DFT results

## NbCo6Ge6 (P6/mmm)
rev-vdW-DF2 results
N(E) within ~0.4 eV of E_F: 0.750 states/eV per atom

## ordered Hf0.25Zr0.25Ti0.5Si2 (Cm), +0.8% equibiaxial strain in (001)
PBE results
N(E) within ~0.4 eV of E_F: 0.288 states/eV per atom
strain energy per atom: 1.865 meV per atom
direction-averaged in-plane stress σ_ip (positive for tension): 2.456 GPa

## IrNi2GeSi2 (Pm)
vdW-DF-cx results
N(E) within ~0.4 eV of E_F: 0.218 states/eV per atom

## chromium diantimonide (Fdd2), under biaxial strain of +3% in the (010) plane, other dimensions fixed
r2SCAN results
N(E) within ~0.4 eV of E_F: 0.294 states/eV per atom
maximum atom-resolved spin moment: 3.266 Bohr magnetons
experimental value: unstrained CrSb2 (phase not stated): ordered moment = 1.94 μB (for Cr, 4 K, neutron diffraction)

## Sn3ZrPtS7 (I4mm), at the lattice parameters of Pb3ZrPtS7
PBEsol results
remark: doubtful
N(E) within ~0.4 eV of E_F: 0.260 states/eV per atom

## Au2CuSn3 (P63/mmc)
PBE+SOC results
N(E) within ~0.4 eV of E_F: 0.348 states/eV per atom

## NdLaCo10 (Pmmm), -1% equibiaxial strain in (100)
PBE results
N(E) within ~0.4 eV of E_F: 1.774 states/eV per atom
maximum atom-resolved spin moment: 2.635 Bohr magnetons
strain energy per atom: -27.30 meV per atom
direction-averaged in-plane stress σ_ip (positive for tension): -2.350 GPa

## W6ZnSiSe6 (P-6), at 9 GPa
GFN1-xTB (tight binding) results
N(E) within ~0.4 eV of E_F: 0.264 states/eV per atom

## ZrTiN2 (C2/m)
revTPSS results
N(E) within ~0.4 eV of E_F: 0.393 states/eV per atom

## Ti3VSi8 (Amm2), -0.8% biaxial strain in the (001) plane
r2SCAN results
N(E) within ~0.4 eV of E_F: 0.332 states/eV per atom
strain energy per atom: 2.168 meV per atom
direction-averaged in-plane stress σ_ip (positive for tension): -3.127 GPa

## Ni2Ge (Pnma)
PBE results
N(E) within ~0.4 eV of E_F: 0.466 states/eV per atom

## InB7N8 (P-6m2)
r²SCAN+D3(BJ) results
remark: doubtful
N(E) within ~0.4 eV of E_F: 0.059 states/eV per atom

## Sr4RuIrO8 (C2/m)
PBEsol results
N(E) within ~0.4 eV of E_F: 0.433 states/eV per atom
spin polarisation of the electronic states near the Fermi level: -3.90 %

## TaWN2 (Pmm2)
PBE results
N(E) within ~0.4 eV of E_F: 0.401 states/eV per atom

## ZrSi7C4Ge4 (P3m1)
LDA results
N(E) within ~0.4 eV of E_F: 0.306 states/eV per atom

## TiMoSe2Te2 (Pm), at 0.5 GPa
LDA results
N(E) within ~0.4 eV of E_F: 0.619 states/eV per atom

## Ag3CuNi2Sn2 (Pm), +2% equibiaxial strain in (001)
PBEsol results
N(E) within ~0.4 eV of E_F: 0.433 states/eV per atom
strain energy per atom: 5.258 meV per atom
direction-averaged in-plane stress σ_ip (positive for tension): 2.574 GPa

## WSn3S7Se (P3m1)
LDA results
N(E) within ~0.4 eV of E_F: 0.215 states/eV per atom

## ordered TlGaSe1.5Te0.5 (P3m1)
LDA results
N(E) within ~0.4 eV of E_F: 0.104 states/eV per atom

## Cu2SSe (P-6m2), at 6 GPa
PBE results
N(E) within ~0.4 eV of E_F: 0.324 states/eV per atom

## Mn6Pt5Cu (Pmmm)
PBE results
N(E) within ~0.4 eV of E_F: 0.570 states/eV per atom
spin polarisation of the electronic states near the Fermi level: -22.80 %
maximum atom-resolved spin moment: 3.830 Bohr magnetons

## InAl5N5Sb (P3m1), under biaxial strain of +2% in the (0001) plane, other dimensions fixed
r2SCAN results
N(E) within ~0.4 eV of E_F: 0.107 states/eV per atom
strain energy per atom: 10.88 meV per atom
direction-averaged in-plane stress σ_ip (positive for tension): 6.040 GPa

## ordered YAlGe0.75Si0.25 (Amm2), +1% equibiaxial strain in (001)
LDA results
N(E) within ~0.4 eV of E_F: 0.299 states/eV per atom
strain energy per atom: 2.268 meV per atom
direction-averaged in-plane stress σ_ip (positive for tension): 1.850 GPa

## Al3B5Sb8 (Pm)
LDA results
N(E) within ~0.4 eV of E_F: 0.233 states/eV per atom